[r2SCAN-D4/SMD//B3LYP-D4] the aqueous cleavage of the Si-Si bond of Si(OH)F-Si on an edge of a ten-atom cage cut from silicon and capped with H, as on a (100) face (a cluster model of silicon) by F⁻ with NH4⁺, 3 further explicit waters, etchant at 1 mol/L, its parts already together, associative path (remark: this method missed its lab check; the change with temperature is unreliable): log10 of the Eyring rate constant per bond (s⁻¹) at 80 °C and 1 M preassociated etchant = 6.9
[LC-ωPBE-D3(BJ)/SMD//B3LYP-D4] Si-Ge bond oxidation in an aqueous medium with H2SO5 as the oxidizing agent (SiGe represented by a SiH(OH)2-GeH3 cluster), stepwise oxidation by 1 molar preassociated etchant with 3 added explicit waters (remark: this method missed its lab check; the change with temperature is unreliable; ωB97M-V's barriers for Ge and SiGe are far above those from measured etch rates): log10 of the Eyring rate constant per bond (s⁻¹) at 80 °C and 1 M preassociated etchant = -2.6, log10 of the Eyring rate constant per bond (s⁻¹) at 130 °C and 1 M preassociated etchant = -1.7
[ωB97M-V/C-PCM//B3LYP-D4] the aqueous cleavage of the Si-N bond of Si(OH)2F-NHSiH3 (a cluster model of silicon nitride) by HF with HCl, 3 further explicit waters, etchant at 1 mol/L, its parts already together, associative path (remark: this method missed its lab check; the change with temperature is unreliable; ωB97M-V's Si-N barriers are far below those from measured etch rates): log10 of the Eyring rate constant per bond (s⁻¹) at 80 °C and 1 M preassociated etchant = 6.9
[PBE0-D3(BJ)/SMD//B3LYP-D4] wet-chemical oxidation of silicon by an aqueous HCl/H2O2 mixture as modeled at the Si-Si bond of the SiF3-SiH3 cluster, stepwise oxidation by 1 molar preassociated etchant with 3 added explicit waters (remark: this method missed its lab check; the change with temperature is unreliable): log10 of the Eyring rate constant per bond (s⁻¹) at 80 °C and 1 M preassociated etchant = 3.1
[PBE0-D3(BJ)/SMD//B3LYP-D4] wet etching of the B-O bond of [B(OH)3-OSiH3]⁻ by HF (cluster model of borosilicate glass), 1 M etchant, +3 explicit H2O, dissociative route (remark: this method missed its lab check; the change with temperature is unreliable): log10 of the Eyring rate constant per bond (s⁻¹) at 80 °C and 1 M etchant = 6.8
[DLPNO-CCSD(T)/CBS//B3LYP-D4 plus ωB97M-V/SMD solvation] the aqueous cleavage of the Si-N bond of Si(NH2)2(OH)-NHSiH3 (a cluster model of silicon nitride) by HF2⁻, 2 further explicit waters, etchant at 1 mol/L, associative path (remark: this method missed its lab check; the change with temperature is unreliable; probably overstates the barrier, as another protonated group would leave first; ωB97M-V's Si-N barriers are far below those from measured etch rates): log10 of the Eyring rate constant per bond (s⁻¹) at 80 °C and 1 M etchant = 2.1
[PBE0-D3(BJ)/SMD//B3LYP-D4] cleavage of the Si–O bond by aqueous F⁻ in the Si(OSiH3)3-OH cluster model of SiO2, 3 additional explicit water molecules, 1 M etchant, associative mechanism (remark: this method missed its lab check; the change with temperature is unreliable): log10 of the Eyring rate constant per bond (s⁻¹) at 80 °C and 1 M etchant = -2.9
[ωB97M-V/SMD//B3LYP-D4] In–O bond cleavage in In(OH)2(H2O)-OIn(OH)2(H2O) (a cluster model of In2O3) by H2PO4⁻ in aqueous solution, 3 additional explicit water molecules, 1 M etchant, pathway in which the metal first binds the incoming group (remark: this method missed its lab check; the change with temperature is unreliable; the metal has fewer neighbors than in many solids, so may react far more easily than its film; the metal may hold too few waters; ωB97M-V's barriers on metals are below measured ones; forms with a further bridge, which can be much lower, were left out): log10 of the Eyring rate constant per bond (s⁻¹) at 80 °C and 1 M etchant = 6.3, log10 of the Eyring rate constant per bond (s⁻¹) at 160 °C and 1 M etchant = 7.4
[r2SCAN-D4/SMD//B3LYP-D4] Si-Br bond cleavage in Si(SiH3)3-Br (cluster model of halogen-etched Si) by aqueous HF2⁻, 6 additional explicit water molecules, 1 M etchant, associative mechanism (remark: this method missed its lab check; the change with temperature is unreliable): log10 of the Eyring rate constant per bond (s⁻¹) at 80 °C and 1 M etchant = 7.3
[PBE0-D3(BJ)/SMD//B3LYP-D4] the aqueous cleavage of the Si-Ge bond of Si(OH)3-GeH3 (a cluster model of SiGe) by water (helped by NH3), 3 further explicit waters, etchant at 1 mol/L, associative path (remark: this method missed its lab check; the change with temperature is unreliable; ωB97M-V's barriers for Ge and SiGe are far above those from measured etch rates): log10 of the Eyring rate constant per bond (s⁻¹) at 80 °C and 1 M etchant = 2.0
[ωB97M-V/C-PCM//B3LYP-D4] Si–Si bond of the Si cluster SiF3–SiH3 oxidized by aqueous CH3C(O)OOH in the presence of HF, stepwise oxidation by 1 molar preassociated etchant with 3 added explicit waters (remark: this method missed its lab check; the change with temperature is unreliable): log10 of the Eyring rate constant per bond (s⁻¹) at 80 °C and 1 M preassociated etchant = 2.5
[ωB97M-V/C-PCM//B3LYP-D4] aqueous cleavage of the Si-Si bond of SiF3-SiH2BH3⁻ (a cluster model of boron-doped silicon) by F⁻, 3 additional explicit water molecules, 1 M etchant, associative mechanism (remark: this method missed its lab check; the change with temperature is unreliable; continuum solvation is poor at so high a charge; a lower path may exist): log10 of the Eyring rate constant per bond (s⁻¹) at 80 °C and 1 M etchant = -8.1
[PBE0-D3(BJ)/SMD//B3LYP-D4] cleavage of the Al–N bond by aqueous F⁻ in the AlCl2(H2O)-NHAl(OH)2(H2O) cluster model of AlN, 3 additional explicit water molecules, 1 M etchant, pathway in which the metal first binds the incoming group (remark: this method missed its lab check; the change with temperature is unreliable; the metal has fewer neighbors than in many solids, so may react far more easily than its film; the metal may hold too few waters; ωB97M-V's barriers on metals are below measured ones; forms with a further bridge, which can be much lower, were left out): log10 of the Eyring rate constant per bond (s⁻¹) at 80 °C and 1 M etchant = 5.6
[PBE0-D3(BJ)/SMD//B3LYP-D4] aqueous-phase Si–N bond breaking by H3PO4 in silicon nitride modeled by the Si(NH2)2(OH)-NHSiH3 cluster, 2 additional explicit water molecules, 1 M etchant, associative mechanism (remark: this method missed its lab check; the change with temperature is unreliable; probably overstates the barrier, as another protonated group would leave first; another path, with a much lower barrier, may be taken instead; ωB97M-V's Si-N barriers are far below those from measured etch rates): log10 of the Eyring rate constant per bond (s⁻¹) at 80 °C and 1 M etchant = 6.9, log10 of the Eyring rate constant per bond (s⁻¹) at 160 °C and 1 M etchant = 8.0
[LC-ωPBE-D3(BJ)/SMD//B3LYP-D4] Si-C scission of SiF3-CH2NH2 by F⁻ in water, modelling a low-k film before or after plasma exposure, 3 additional explicit water molecules, 1 M etchant, associative mechanism (remark: this method missed its lab check; the change with temperature is unreliable): log10 of the Eyring rate constant per bond (s⁻¹) at 80 °C and 1 M etchant = -6.1
[PBE0-D3(BJ)/SMD//B3LYP-D4] In–N bond cleavage in In(OH)2(H2O)-NHIn(OH)2(H2O) (a cluster model of InN) by HF2⁻ in aqueous solution, 3 additional explicit water molecules, 1 M etchant, pathway in which the metal first binds the incoming group (remark: this method missed its lab check; the change with temperature is unreliable; the metal has fewer neighbors than in many solids, so may react far more easily than its film; the metal may hold too few waters; ωB97M-V's barriers on metals are below measured ones; forms with a further bridge, which can be much lower, were left out): log10 of the Eyring rate constant per bond (s⁻¹) at 80 °C and 1 M etchant = 3.6
[LC-ωPBE-D3(BJ)/SMD//B3LYP-D4] the aqueous cleavage of the Si-Cl bond of Si(SiH3)3-Cl (a cluster model of silicon after a halogen's etch) by HF, 3 further explicit waters, etchant at 1 mol/L, associative path (remark: this method missed its lab check; the change with temperature is unreliable; a lower path may exist): log10 of the Eyring rate constant per bond (s⁻¹) at 80 °C and 1 M etchant = 7.4
[LC-ωPBE-D3(BJ)/SMD//B3LYP-D4] water attack on cluster-modeled Sc2O3 (ScF2(H2O)-OSc(OH)2(H2O)) with Sc-O bond rupture in aqueous solution, pure-water hydrolysis, 3 explicit water molecules added (remark: this method missed its lab check; the change with temperature is unreliable; the metal has fewer neighbors than in many solids, so may react far more easily than its film; the metal may hold too few waters; ωB97M-V's barriers on metals are below measured ones; forms with a further bridge, which can be much lower, were left out): log₁₀(k_TST/s⁻¹) per bond (pure H₂O, 80 °C) = 5.8, log₁₀(k_TST/s⁻¹) per bond (pure H₂O, 160 °C) = 6.9
[r2SCAN-D4/SMD//B3LYP-D4] Si-H cleavage by HF2⁻(aq) in Si(SiH3)3-H (cluster model for Si), no added explicit water, 1 mol L⁻¹ etchant, associative reaction path (remark: this method missed its lab check; the change with temperature is unreliable; with so few waters the barrier may be far off): log10 of the Eyring rate constant per bond (s⁻¹) at 80 °C and 1 M etchant = 0.6
[ωB97M-V/C-PCM//B3LYP-D4] the aqueous oxidation of the Si-H bond of Si(SiH3)F2-H (a cluster model of silicon) by ClO⁻, 3 further explicit waters, etchant at 1 mol/L, multistep oxidation (remark: this method missed its lab check; the change with temperature is unreliable; only the oxidant's O transfer was searched, and its Cl transfer may be much faster): log10 of the Eyring rate constant per bond (s⁻¹) at 80 °C and 1 M etchant = 4.5
[LC-ωPBE-D3(BJ)/SMD//B3LYP-D4] H2O2 cleavage of the Al-N bond in AlCl2(H2O)-NHAl(OH)2(H2O), a cluster model of AlN, in aqueous solution, with the O-O bond of H2O2 left intact, 3 additional explicit water molecules, 1 M etchant, pathway in which the metal first binds the incoming group (remark: this method missed its lab check; the change with temperature is unreliable; the metal has fewer neighbors than in many solids, so may react far more easily than its film; the metal may hold too few waters; ωB97M-V's barriers on metals are below measured ones; forms with a further bridge, which can be much lower, were left out): log10 of the Eyring rate constant per bond (s⁻¹) at 80 °C and 1 M etchant = 0.2
[PBE0-D3(BJ)/SMD//B3LYP-D4] aqueous oxidation of the Si-H bond of SiH2(CH3)-H (a cluster model of hydrogen-rich SiC or SiCO) by peracetic acid, 3 additional explicit water molecules, 1 M etchant, stepwise oxidation (remark: this method missed its lab check; the change with temperature is unreliable): log10 of the Eyring rate constant per bond (s⁻¹) at 80 °C and 1 M etchant = -7.1
[r2SCAN-D4/SMD//B3LYP-D4] Si–Si bond of the Si cluster SiH(SiH3)2–SiH3 oxidized by aqueous H2O2 in the presence of H3O⁺, 1 mol dm⁻³ preassociated etchant, 3 further water molecules treated explicitly, oxidation in one elementary step (remark: this method missed its lab check; the change with temperature is unreliable; another saddle is lower in this method): log10 of the Eyring rate constant per bond (s⁻¹) at 80 °C and 1 M preassociated etchant = -4.4
[ωB97M-V/C-PCM//B3LYP-D4] aqueous cleavage of the Si-O bond of Si(C6H5)(OH)2-OSiH3 (a cluster model of a low-k film or a silane's monolayer) by HF with H3O⁺, 1 M pre-complexed etchant, +3 explicit H2O, associative route (remark: this method missed its lab check; the change with temperature is unreliable): log10 of the Eyring rate constant per bond (s⁻¹) at 80 °C and 1 M preassociated etchant = 1.9